Relaxed structures from a DFT study of an O vacancy near the interface of ZrO2/SiO2 on Si(001)

They can include metastable forms and reference structures, such as a clean host or a free molecule. Learned potentials proposed many of the starting structures, and made any amorphous part.

A periodic cell (H4O129Si122Zr33, charge +2), relaxed in HSE06:
288
Lattice="10.8885 0 0 0 10.8885 0 1.0815 -0.3679 38.1182" pbc="T T T"
O 3.198 2.692 0.008
O 3.07 8.259 0.013
O 8.37 8.143 0.218
Si 9.513 9.295 0.255
Si 2.011 7.084 0.404
Si 1.769 1.745 0.492
Si 7.251 7.008 0.526
Si 4.166 9.386 0.468
Si 7.535 1.872 0.684
Si 9.239 3.62 0.698
Si 4.203 4.055 0.758
Si 0.28 8.204 1.585
Si 8.532 0.046 1.725
Si 2.942 0.071 1.702
Si 5.692 8.216 1.799
Si 0.225 2.826 1.879
Si 5.794 2.825 1.931
Si 8.358 5.437 1.865
Si 2.935 5.566 1.937
Si 4.313 1.412 3.119
Si 9.826 6.854 3.056
Si 1.572 9.58 3.053
Si 7.084 9.615 3.092
Si 9.861 1.331 3.193
Si 1.551 4.191 3.239
Si 4.389 6.877 3.23
Si 7.039 4.204 3.326
Si 8.44 8.214 4.427
Si 0.294 -0.008 4.541
Si 5.692 0.048 4.469
Si 8.453 2.744 4.506
Si 2.958 2.776 4.493
Si 0.208 5.553 4.547
Si 2.954 8.258 4.464
Si 5.678 5.531 4.64
Si 7.05 1.405 5.832
Si 1.612 6.894 5.847
Si 9.777 9.539 5.847
Si 4.327 9.588 5.848
Si 1.63 1.399 5.87
Si 4.295 4.122 5.888
Si 9.774 4.13 5.879
Si 7.099 6.897 5.885
Si 8.407 0.031 7.169
Si 2.984 0.053 7.232
Si 0.254 2.762 7.214
Si 5.689 2.759 7.193
Si 2.943 5.512 7.199
Si 8.414 5.485 7.236
Si 0.241 8.199 7.219
Si 5.696 8.232 7.215
Si 9.749 1.391 8.54
Si 4.356 1.413 8.577
Si 1.603 4.15 8.554
Si 7.027 4.113 8.563
Si 4.327 6.841 8.555
Si 9.78 6.841 8.589
Si 1.602 9.558 8.561
Si 7.067 9.588 8.56
Si 11.085 0.003 9.885
Si 5.725 0.052 9.919
Si 8.372 2.731 9.906
Si 2.993 2.814 9.886
Si 5.671 5.469 9.918
Si 11.128 5.469 9.932
Si 2.977 8.204 9.913
Si 8.399 8.207 9.922
Si 1.596 1.406 11.112
Si 9.714 4.108 11.234
Si 4.386 9.556 11.241
Si 7.051 1.38 11.337
Si 4.343 4.125 11.325
Si 1.609 6.84 11.266
Si 7.019 6.844 11.258
Si 9.731 9.558 11.316
Si 2.998 0.106 12.433
Si 11.082 2.671 12.464
Si 2.983 5.527 12.647
Si 8.367 5.486 12.6
Si 11.127 8.185 12.619
Si 8.346 -0.027 12.738
Si 5.696 2.741 12.7
Si 5.705 8.195 12.669
Si 1.545 4.051 13.744
Si 1.698 9.617 13.76
Si 4.302 1.319 13.972
Si 9.806 1.335 13.954
Si 7.042 4.143 14.036
Si 9.747 6.828 13.972
Si 4.281 6.921 14.076
Si 7.016 9.492 14.193
Si 2.628 2.511 15.088
Si 10.948 5.187 15.104
Si 0.575 0.179 15.175
Si 8.739 2.984 15.197
Si 3.299 8.767 15.23
Si 5.873 5.758 15.336
Si 5.106 10.4 15.274
Si 8.239 7.85 15.492
O 1.576 1.384 15.629
O 9.855 4.087 15.705
O 7.058 6.774 15.803
H 0.844 5.808 16.193
O 3.041 3.323 16.432
O 8.134 2.214 16.505
O 11.207 10.22 16.559
H 5.378 -0.065 16.677
O 5.147 5.336 16.732
O 2.49 8.606 16.679
O 8.905 8.103 16.98
Si 1.286 9.321 17.517
Si 7.838 2.678 18.019
Si 2.554 3.371 17.967
O 6.424 3.463 18.009
O 10.01 5.904 18.004
O 1.034 3.966 18.088
Si 5.283 4.596 18.145
Si 9.785 7.495 18.203
O 11.227 8.222 18.23
O 9.186 3.461 18.509
O 2.618 1.89 18.587
Si 10.466 4.477 18.634
O 3.787 4.193 18.655
O 1.981 10.22 18.668
O 7.523 1.409 18.944
O 5.892 5.541 19.319
Si 2.036 0.713 19.496
O 9.017 7.722 19.646
O 11.414 1.165 19.905
O 6.627 10.017 19.973
Si 7.522 0.472 20.237
O 10.675 4.701 20.218
O 9.096 0.137 20.51
O 2.911 0.528 20.842
Si 6.318 5.132 20.82
Si 10.366 0.929 21.079
O 7.765 4.486 21.101
Si 9.164 7.932 21.242
Zr 5.929 8.734 21.273
O 5.249 4.074 21.464
O 7.029 1.16 21.61
O 6.296 6.586 21.554
O 3.221 5.667 21.734
O 10.326 8.875 21.683
Zr 9.653 4.378 21.792
O 9.995 2.318 21.901
O 4.102 8.146 21.986
O 7.792 8.497 22.023
O 9.283 6.518 22.09
O 2.788 3.082 22.18
Si 3.864 4.271 22.228
O 1.503 7.571 22.267
O 11.042 0.207 22.378
Si 2.98 7.079 22.459
O 5.332 10.204 22.556
Zr 3.078 0.937 22.747
O 11.249 4.726 23.13
Zr 0.665 9.144 23.194
Zr 7.528 6.577 23.342
O 2.547 9.88 23.299
Zr 6.526 0.793 23.485
O 4.813 1.861 23.549
O 1.568 1.735 23.801
O 3.836 4.458 23.897
O 8.812 4.803 23.949
O 6.419 4.982 23.905
Zr 10.376 1.446 23.972
O 8.37 1.915 24.026
Zr 1.806 3.754 24.134
O 3.323 7.064 24.116
O 5.852 7.542 24.135
Zr 4.403 9.111 24.148
Zr 10.439 5.962 24.658
O 8.744 7.356 24.789
O 11.448 7.779 24.78
O 10.555 10.541 24.843
O 6.224 10.1 24.857
Zr 7.455 3.563 25.037
O 3.677 0.244 25.116
Zr 4.973 5.866 25.079
O 10.923 3.018 25.253
O 1.365 5.395 25.439
O 6.492 1.652 25.5
Zr 4.466 2.194 25.657
O 2.628 3.001 25.972
O 5.55 3.982 25.979
O 3.572 8.678 26.008
Zr 2.092 7.202 26.149
O 6.666 6.347 26.483
O 9.87 5.906 26.595
Zr 6.703 -0.224 26.734
O 3.731 5.919 26.681
Zr 8.437 7.431 26.79
O 8.466 9.599 26.756
O 7.921 3.756 26.939
Zr 10.446 10.306 26.907
O 1.269 9.093 27.006
Zr 3.038 10.404 26.968
O 1.423 0.74 27.101
O 9.865 1.372 27.106
Zr 0.87 2.682 27.079
O 4.606 0.951 27.314
O 5.747 9.258 27.671
Zr 6.504 4.998 28.023
O 10.116 7.866 28.004
O 7.05 1.215 28.194
O 1.793 6.677 28.189
Zr 8.723 2.458 28.346
O 10.342 3.781 28.265
O 4.897 3.748 28.52
O 2.011 3.68 28.608
O 8.205 6.175 28.584
Zr 3.395 5.257 28.665
Zr 10.15 5.841 28.733
O 2.916 9.477 28.921
O 5.145 6.446 29.002
O 10.528 10.226 29.001
Zr 0.924 8.529 29.084
Zr 5.288 1.705 29.214
O 7.486 3.769 29.507
Zr 5.416 8.493 29.488
O 3.284 1.43 29.584
O 5.135 -0.215 29.989
O 11.087 6.994 30.249
O 8.85 1.655 30.265
O 7.181 8.586 30.301
O 11.496 1.625 30.472
Zr 2.129 2.837 30.484
O 3.297 4.685 30.67
Zr 3.244 10.461 30.702
Zr 10.244 0.21 30.856
O 9.857 4.378 30.993
O 1.189 9.504 31.011
O 5.731 2.377 31.101
O 4.229 8.595 31.121
Zr 8.083 3.366 31.334
O 9.471 8.987 31.603
Si 7.859 8.797 31.748
O 2.812 1.396 31.98
O 1.403 4.055 32.193
O 7.196 4.889 32.238
Zr 11.228 7.882 32.243
Si 10.748 4.575 32.356
O 7.254 10.159 32.45
O 2.407 7.062 32.465
O 9.441 0.68 32.701
Si 5.538 2.328 32.705
Zr 3.32 5.032 32.733
O 7.445 7.541 32.671
O 10.658 6.092 32.85
O 7.192 2.02 32.974
O 5.117 6.407 33.046
O 3.256 10.059 32.97
O 4.717 3.636 33.142
Si 6.766 6.147 33.149
Si 7.953 0.506 33.244
Zr 3.866 8.118 33.155
Si 3.259 0.735 33.372
O 9.969 3.562 33.395
O 4.838 1.103 33.515
O 11.115 8.757 34.034
O 2.259 1.032 34.573
O 2.617 5.288 34.55
O 7.306 5.893 34.656
O 7.701 0.294 34.827
Si 10.024 3.463 35.034
O 3.384 7.726 35.04
O 9.279 7.515 35.436
O 8.78 2.542 35.486
O 11.518 2.893 35.469
Si 10.774 8.164 35.502
O 9.671 4.93 35.589
Si 2.466 6.501 35.613
Si 8.541 6.104 35.697
Si 2.025 2.099 35.759
O 3.45 2.943 35.762
O 11.826 6.98 35.797
Si 7.623 1.495 35.908
O 6.062 2.053 35.912
Si 4.835 2.869 36.568
O 10.873 9.22 36.767
O 2.848 5.955 37.101
O 2.066 1.278 37.16
O 7.886 6.064 37.179
O 5.488 4.165 37.285
O 7.98 0.973 37.369
H 5.864 9.594 37.361
H 10.723 3.705 37.475

A periodic cell (H4O129Si122Zr33, charge +1, net moment 1 μB), relaxed in HSE06:
288
Lattice="10.8885 0 0 0 10.8885 0 1.0815 -0.3679 38.1182" pbc="T T T"
O 3.06 8.228 0.001
O 8.358 8.107 0.249
Si 9.488 9.27 0.279
Si 1.722 1.692 0.382
Si 2.013 7.04 0.386
Si 4.158 9.353 0.447
Si 7.244 6.964 0.529
Si 7.525 1.826 0.602
Si 9.227 3.584 0.637
Si 4.182 3.953 0.566
Si 2.907 0.04 1.649
Si 0.274 8.16 1.567
Si 8.508 0.027 1.714
Si 0.215 2.786 1.814
Si 5.77 2.785 1.832
Si 8.357 5.387 1.844
Si 2.972 5.485 1.843
Si 5.68 8.181 1.784
Si 9.821 6.813 3.034
Si 1.562 9.542 3.025
Si 4.296 1.383 3.057
Si 7.069 9.584 3.075
Si 9.855 1.308 3.16
Si 1.561 4.148 3.169
Si 4.379 6.814 3.185
Si 7.01 4.149 3.269
Si 5.672 0.024 4.433
Si 2.946 8.209 4.425
Si 8.435 8.182 4.404
Si 0.287 -0.037 4.511
Si 2.954 2.743 4.451
Si 8.436 2.711 4.471
Si 0.221 5.509 4.502
Si 5.675 5.488 4.604
Si 1.625 1.372 5.839
Si 7.036 1.374 5.805
Si 9.768 4.1 5.84
Si 1.604 6.859 5.821
Si 9.769 9.512 5.824
Si 4.317 9.552 5.812
Si 4.286 4.091 5.859
Si 7.092 6.862 5.856
Si 8.397 0.005 7.15
Si 2.978 0.024 7.204
Si 0.247 2.736 7.186
Si 5.682 2.733 7.172
Si 2.939 5.485 7.179
Si 8.415 5.46 7.21
Si 0.236 8.172 7.196
Si 5.691 8.205 7.188
Si 9.742 1.37 8.52
Si 1.594 4.126 8.536
Si 7.024 4.092 8.542
Si 4.322 6.82 8.537
Si 1.596 9.535 8.54
Si 7.059 9.562 8.545
Si 4.348 1.388 8.557
Si 9.774 6.82 8.573
Si 5.72 0.034 9.907
Si 11.081 -0.015 9.868
Si 8.37 2.715 9.893
Si 2.987 2.794 9.873
Si 5.671 5.452 9.903
Si 11.123 5.452 9.922
Si 2.975 8.188 9.899
Si 8.394 8.185 9.914
Si 1.588 1.39 11.106
Si 9.707 4.095 11.232
Si 4.38 9.544 11.236
Si 7.047 1.368 11.328
Si 4.34 4.113 11.314
Si 1.607 6.827 11.256
Si 7.013 6.824 11.258
Si 9.728 9.544 11.305
Si 2.992 0.097 12.434
Si 11.08 2.661 12.464
Si 2.985 5.522 12.643
Si 8.36 5.47 12.611
Si 11.128 8.177 12.614
Si 8.347 -0.035 12.731
Si 5.696 2.735 12.698
Si 5.702 8.185 12.668
Si 1.545 4.048 13.741
Si 1.691 9.613 13.768
Si 4.295 1.32 13.971
Si 9.8 1.331 13.958
Si 9.747 6.825 13.971
Si 7.032 4.131 14.061
Si 4.275 6.924 14.085
Si 7.02 9.484 14.189
Si 2.631 2.523 15.102
Si 10.949 5.185 15.103
Si 0.573 0.184 15.182
Si 8.737 2.971 15.224
Si 3.295 8.779 15.247
Si 5.111 10.403 15.268
Si 5.868 5.768 15.354
Si 8.254 7.854 15.504
O 1.578 1.39 15.62
O 9.854 4.086 15.693
O 7.073 6.773 15.791
H 0.844 5.805 16.192
O 3.033 3.339 16.443
O 8.177 2.203 16.55
O 11.212 10.243 16.573
H 5.391 -0.06 16.668
O 2.501 8.655 16.705
O 5.138 5.4 16.76
O 8.915 8.111 16.99
Si 1.294 9.365 17.553
O 6.464 3.533 17.945
Si 2.571 3.4 17.993
O 10.033 5.938 18.032
Si 7.861 2.723 18.051
O 1.058 4.012 18.12
Si 5.312 4.641 18.168
Si 9.793 7.527 18.237
O 11.234 8.258 18.246
O 9.214 3.503 18.524
O 2.63 1.919 18.606
O 3.819 4.214 18.662
Si 10.49 4.519 18.686
O 1.972 10.273 18.703
O 7.487 1.507 19.018
O 5.932 5.561 19.346
Si 2.041 0.764 19.547
O 9.027 7.774 19.671
O 11.422 1.237 19.938
O 6.63 10.104 20.035
Si 7.516 0.561 20.315
O 10.694 4.75 20.262
O 9.099 0.247 20.545
O 2.918 0.59 20.888
Si 6.35 5.194 20.869
Si 10.377 1.021 21.127
O 7.796 4.549 21.155
Si 9.178 8.003 21.274
Zr 5.949 8.81 21.346
O 5.254 4.159 21.499
O 6.325 6.661 21.571
O 7.033 1.233 21.695
O 10.341 8.959 21.681
O 3.228 5.764 21.757
O 10.02 2.411 21.948
Zr 9.695 4.471 21.876
O 4.112 8.234 21.979
O 9.295 6.595 22.121
O 7.821 8.574 22.066
O 2.82 3.158 22.218
Si 3.867 4.368 22.264
O 1.519 7.681 22.259
O 11.054 0.289 22.41
Si 2.989 7.183 22.474
O 5.369 10.269 22.647
Zr 3.097 1.035 22.803
O 11.259 4.813 23.224
Zr 0.67 9.229 23.214
Zr 7.549 6.639 23.393
O 2.566 9.965 23.354
Zr 6.554 0.859 23.587
O 4.839 1.92 23.647
O 1.583 1.828 23.817
O 3.834 4.581 23.922
O 6.44 5.025 23.923
Zr 10.412 1.546 24.036
O 8.829 4.883 24.009
O 8.391 1.994 24.078
O 3.317 7.198 24.141
O 5.855 7.614 24.14
Zr 1.824 3.839 24.236
Zr 4.409 9.201 24.217
Zr 10.4 6.036 24.813
O 11.443 7.841 24.786
O 10.628 10.629 24.842
O 8.7 7.451 24.858
O 6.201 10.159 24.972
Zr 7.485 3.622 25.113
Zr 5.001 5.93 25.088
O 3.672 0.309 25.195
O 10.975 3.081 25.339
O 6.541 1.689 25.592
O 1.35 5.483 25.554
Zr 4.5 2.193 25.778
O 2.684 3.029 25.987
O 5.568 4.014 26.034
Zr 2.116 7.307 26.145
O 3.681 8.76 26.135
O 6.677 6.281 26.432
O 3.732 6.018 26.643
O 8.587 9.771 26.609
O 9.761 6.012 26.697
Zr 6.788 -0.245 26.84
Zr 8.28 7.59 26.863
Zr 10.504 10.427 26.908
O 1.455 0.79 27.02
O 7.972 3.754 27.01
O 1.263 9.131 27.019
Zr 3.006 10.461 27.034
O 9.92 1.471 27.144
Zr 0.913 2.735 27.231
O 4.691 0.895 27.434
O 6.494 8.821 27.686
Zr 6.478 4.923 27.985
O 9.959 7.949 28.127
O 1.867 6.86 28.201
O 7.243 1.146 28.26
O 10.364 3.93 28.317
Zr 8.867 2.496 28.509
O 2.212 3.743 28.465
O 4.879 3.684 28.555
Zr 3.334 5.449 28.64
O 8.004 6.197 28.659
Zr 9.936 5.882 28.851
O 5.18 6.391 28.99
O 2.751 9.677 29.043
O 10.582 10.345 29.015
Zr 11.683 8.524 29.132
Zr 5.56 1.88 29.247
O 7.283 3.494 29.506
Zr 5.786 8.315 29.53
O 11.7 1.879 29.572
O 5.383 10.458 29.743
O 3.687 1.488 29.985
O 11.01 6.946 30.261
O 9.156 1.833 30.42
Zr 2.304 2.922 30.361
O 2.875 5.047 30.541
O 7.385 8.251 30.561
Zr 3.623 10.355 30.663
Zr 10.812 0.476 30.766
O 9.524 4.596 30.954
O 4.454 8.49 31.09
O 11.704 9.358 31.061
O 5.83 2.417 31.264
Zr 7.873 3.231 31.505
O 1.905 0.849 31.763
O 1.057 3.655 31.883
Si 7.688 8.427 32.134
Si 10.569 4.465 32.164
O 3.536 3.335 32.28
O 7.017 4.864 32.327
Zr 11.132 7.852 32.318
O 2.416 7.166 32.414
O 9.147 7.872 32.415
O 9.8 0.164 32.52
Si 4.88 2.496 32.597
Zr 2.524 5.137 32.645
O 7.415 9.959 32.554
O 7.712 1.754 32.82
O 11.217 5.799 32.784
O 4.268 1.002 32.914
O 6.501 7.57 32.933
O 3.105 9.794 32.894
Si 8.315 0.298 33.138
Si 2.725 0.456 33.12
Zr 4.038 7.945 33.14
O 4.735 5.914 33.225
O 9.785 3.574 33.306
Si 6.377 5.94 33.31
O 11.194 8.688 34.133
O 2.001 0.878 34.47
O 2.377 5.216 34.614
O 7.197 5.848 34.722
O 8.07 0.175 34.77
Si 9.956 3.463 34.943
O 3.389 7.619 35.014
O 11.466 2.874 35.338
O 8.732 2.575 35.489
O 9.645 4.937 35.506
O 9.254 7.482 35.472
Si 1.943 2.007 35.617
O 3.463 2.71 35.551
Si 2.425 6.46 35.638
Si 10.757 8.138 35.57
Si 8.487 6.075 35.687
Si 7.698 1.365 35.782
O 6.063 1.775 35.763
O 11.821 6.996 35.986
Si 4.848 2.648 36.378
O 10.807 9.236 36.806
O 1.988 1.258 37.065
O 5.503 3.967 37.075
O 2.883 5.885 37.102
O 7.881 6.002 37.195
O 7.996 0.91 37.295
H 5.866 9.555 37.343
H 10.724 3.684 37.421
O 4.251 2.213 37.982

A periodic cell (H4O129Si122Zr33), relaxed in HSE06:
288
Lattice="10.8885 0 0 0 10.8885 0 1.0815 -0.3679 38.1182" pbc="T T T"
O 2.85 2.727 0.099
Si 4.033 3.847 0.147
O 8.327 8.118 0.228
Si 9.463 9.277 0.282
Si 1.597 1.733 0.393
Si 2.007 7.065 0.39
Si 4.105 9.398 0.432
Si 7.212 6.979 0.529
Si 7.489 1.812 0.562
Si 9.173 3.58 0.615
Si 2.827 0.067 1.617
Si 5.655 2.812 1.616
Si 0.245 8.16 1.558
Si 8.472 0.032 1.707
Si 3.054 5.446 1.666
Si 0.108 2.764 1.838
Si 8.316 5.388 1.819
Si 5.634 8.203 1.756
Si 4.273 1.403 2.964
Si 1.575 4.164 3.043
Si 9.792 6.803 3.009
Si 1.532 9.545 3.005
Si 4.339 6.791 3.114
Si 7.035 9.584 3.052
Si 9.781 1.303 3.183
Si 6.91 4.109 3.151
Si 5.628 0.045 4.377
Si 8.343 2.712 4.428
Si 2.928 2.75 4.37
Si 0.23 5.491 4.431
Si 2.914 8.188 4.377
Si 8.405 8.176 4.374
Si 0.251 -0.042 4.494
Si 5.641 5.473 4.536
Si 1.605 1.383 5.785
Si 6.982 1.371 5.782
Si 4.249 4.087 5.806
Si 9.735 4.097 5.763
Si 7.056 6.843 5.806
Si 1.572 6.85 5.783
Si 4.286 9.549 5.753
Si 9.735 9.506 5.802
Si 8.36 0.004 7.118
Si 0.21 2.736 7.13
Si 5.636 2.735 7.142
Si 2.91 5.479 7.14
Si 5.66 8.2 7.137
Si 2.95 0.022 7.155
Si 8.396 5.455 7.16
Si 0.207 8.163 7.166
Si 4.312 1.382 8.527
Si 9.716 1.369 8.481
Si 1.558 4.121 8.495
Si 7.001 4.088 8.501
Si 4.295 6.818 8.497
Si 9.744 6.812 8.542
Si 1.572 9.535 8.502
Si 7.026 9.552 8.51
Si 11.056 -0.015 9.833
Si 2.951 2.789 9.841
Si 5.691 0.028 9.878
Si 8.347 2.714 9.861
Si 11.097 5.447 9.893
Si 5.649 5.452 9.865
Si 2.951 8.187 9.866
Si 8.365 8.181 9.884
Si 1.558 1.385 11.083
Si 9.683 4.09 11.21
Si 1.585 6.826 11.228
Si 6.987 6.819 11.233
Si 4.354 9.539 11.214
Si 7.025 1.364 11.297
Si 4.315 4.111 11.279
Si 9.705 9.542 11.274
Si 2.965 0.093 12.413
Si 11.058 2.659 12.45
Si 2.966 5.521 12.619
Si 8.336 5.466 12.591
Si 5.681 8.18 12.65
Si 11.107 8.178 12.588
Si 8.328 -0.036 12.707
Si 5.674 2.736 12.668
Si 1.53 4.047 13.726
Si 1.668 9.61 13.756
Si 4.274 1.32 13.944
Si 9.779 1.327 13.947
Si 9.729 6.823 13.949
Si 7.01 4.124 14.046
Si 4.257 6.918 14.075
Si 7.006 9.48 14.17
Si 2.62 2.525 15.09
Si 10.928 5.182 15.083
Si 0.558 0.187 15.174
Si 8.718 2.967 15.217
Si 3.28 8.781 15.231
Si 5.095 10.404 15.24
Si 5.857 5.765 15.348
Si 8.246 7.851 15.496
O 1.562 1.395 15.61
O 9.833 4.088 15.681
O 7.062 6.773 15.782
H 0.817 5.801 16.178
O 3.032 3.327 16.442
H 5.37 -0.056 16.642
O 8.174 2.206 16.558
O 11.208 10.26 16.58
O 2.498 8.675 16.703
O 5.149 5.4 16.77
O 8.909 8.095 16.99
Si 1.294 9.381 17.554
Si 2.581 3.396 17.994
O 6.476 3.536 17.968
Si 7.873 2.725 18.061
O 1.07 4.013 18.13
O 10.047 5.942 18.054
Si 5.323 4.645 18.179
Si 9.796 7.531 18.24
O 11.233 8.271 18.244
O 9.228 3.504 18.529
O 2.641 1.92 18.623
O 3.828 4.212 18.662
Si 10.503 4.519 18.698
O 1.971 10.279 18.717
O 7.507 1.516 19.044
O 5.938 5.56 19.367
Si 2.054 0.767 19.569
O 9.042 7.781 19.684
O 11.438 1.244 19.966
O 6.645 10.117 20.067
Si 7.534 0.574 20.344
O 10.708 4.739 20.278
O 9.116 0.252 20.569
O 2.932 0.597 20.913
Si 6.372 5.2 20.888
Si 10.394 1.024 21.154
O 7.819 4.556 21.173
Si 9.204 8.006 21.288
Zr 5.977 8.823 21.383
O 5.28 4.169 21.532
O 6.353 6.668 21.592
O 7.058 1.241 21.729
O 10.374 8.956 21.693
O 3.256 5.772 21.786
Zr 9.72 4.473 21.901
O 10.037 2.413 21.975
O 4.141 8.243 21.998
O 9.321 6.597 22.138
O 7.852 8.58 22.088
O 2.855 3.162 22.256
Si 3.895 4.378 22.301
O 1.552 7.691 22.282
O 11.067 0.289 22.436
Si 3.021 7.193 22.501
O 5.389 10.287 22.681
Zr 3.138 1.042 22.832
Zr 0.696 9.235 23.235
O 11.282 4.796 23.256
Zr 7.577 6.641 23.418
O 2.593 9.975 23.389
Zr 6.58 0.874 23.63
O 4.873 1.935 23.698
O 1.613 1.822 23.84
O 3.858 4.598 23.955
O 8.855 4.886 24.036
O 6.47 5.028 23.962
Zr 10.439 1.554 24.066
O 8.416 2.012 24.116
O 3.348 7.212 24.167
O 5.886 7.621 24.165
Zr 1.856 3.832 24.281
Zr 4.442 9.216 24.258
Zr 10.424 6.035 24.845
O 11.465 7.842 24.803
O 8.72 7.45 24.888
O 10.64 10.633 24.862
O 6.241 10.17 25.004
Zr 5.034 5.937 25.124
O 3.724 0.308 25.231
Zr 7.515 3.632 25.166
O 11.008 3.066 25.382
O 6.58 1.695 25.645
O 1.376 5.486 25.578
Zr 4.538 2.189 25.857
O 2.718 3.023 26.023
O 5.594 4.017 26.076
Zr 2.147 7.31 26.161
O 3.715 8.758 26.163
O 6.699 6.275 26.476
O 3.758 6.016 26.663
O 9.774 6 26.719
O 8.609 9.766 26.655
Zr 6.816 -0.225 26.888
Zr 8.304 7.583 26.901
Zr 10.53 10.423 26.929
O 1.482 0.777 27.021
O 1.292 9.122 27.035
O 7.987 3.748 27.073
Zr 3.04 10.459 27.067
O 9.939 1.459 27.201
Zr 0.947 2.72 27.293
O 4.725 0.888 27.497
O 6.491 8.843 27.715
Zr 6.5 4.909 28.039
O 1.912 6.865 28.218
O 9.982 7.931 28.156
O 7.268 1.143 28.334
O 10.395 3.924 28.345
O 2.256 3.756 28.489
Zr 8.893 2.49 28.57
O 4.924 3.661 28.622
Zr 3.365 5.457 28.67
O 8.027 6.176 28.694
Zr 9.958 5.869 28.897
O 5.21 6.392 29.012
O 10.631 10.328 29.023
Zr 0.839 8.509 29.143
O 2.814 9.683 29.052
Zr 5.62 1.881 29.408
O 0.898 1.879 29.538
O 7.288 3.437 29.607
Zr 5.789 8.327 29.557
O 5.431 10.499 29.847
O 3.739 1.506 30.059
O 11.059 6.938 30.273
Zr 2.356 2.942 30.397
O 9.245 1.845 30.459
O 2.922 5.052 30.564
O 7.402 8.224 30.552
Zr 3.635 10.363 30.708
Zr 10.888 0.474 30.752
O 9.534 4.635 30.933
O 4.46 8.485 31.096
O 0.909 9.349 31.05
O 5.837 2.495 31.523
Zr 7.913 3.218 31.609
O 1.932 0.856 31.77
O 1.055 3.677 31.856
Si 10.576 4.496 32.145
Si 7.725 8.403 32.122
Zr 11.169 7.875 32.333
O 3.525 3.372 32.36
O 7.064 4.874 32.37
O 2.43 7.183 32.431
O 9.181 7.838 32.385
O 9.893 0.06 32.456
O 7.473 9.939 32.528
Zr 2.512 5.154 32.674
O 7.843 1.686 32.846
O 11.231 5.813 32.791
Si 4.843 2.569 32.854
O 6.532 7.575 32.935
O 3.137 9.8 32.874
O 4.227 1.043 33.029
Si 8.438 0.22 33.125
Si 2.704 0.444 33.161
O 4.76 5.928 33.235
Zr 4.059 7.948 33.163
O 9.774 3.6 33.27
Si 6.399 5.954 33.33
O 11.183 8.706 34.132
O 1.872 0.752 34.474
O 2.409 5.232 34.625
O 8.327 0.051 34.749
O 7.19 5.856 34.746
Si 9.992 3.449 34.921
O 3.391 7.639 35.014
Si 5.085 2.764 35.332
O 11.506 2.882 35.261
O 3.449 2.514 35.438
O 8.809 2.512 35.444
O 6.229 1.585 35.512
O 9.64 4.916 35.485
O 9.254 7.471 35.46
Si 1.931 1.927 35.6
Si 2.425 6.479 35.648
Si 10.744 8.148 35.573
Si 7.824 1.25 35.708
Si 8.496 6.062 35.698
O 11.813 7.001 35.952
O 5.412 3.737 36.639
O 10.794 9.236 36.805
O 1.867 1.242 37.066
O 2.866 5.911 37.102
O 8.074 0.83 37.236
O 7.878 5.986 37.194
H 5.836 9.599 37.339
H 10.731 3.646 37.405
O 4.098 7.905 38.077
